Calculated properties

Ta at the coincidence interface of Mo(110) with N-terminated TiN(111) (substituting on the most compressed Mo site, one solute atom per 0.98 nm², matched at 14:13 surface cells, rotated by 0.8°, TiN strained by 0.2% and -2.7%) was studied in r²SCAN (remark: not checked against measurements; an idealized interface, with no sites tried inside the TiN), where its segregation energy from a substitutional site in bulk Mo (negative if bound) equals -0.54 eV. Within r²SCAN, Zn at the Σ5 (210)[001] symmetric tilt grain boundary in bcc Mo (substituting for Mo 2.3 Å from the boundary plane, one solute atom per 0.89 nm²) (remark: this method missed its lab check) is found to have a segregation energy from a substitutional site in bulk Mo (negative if bound) of -0.38 eV.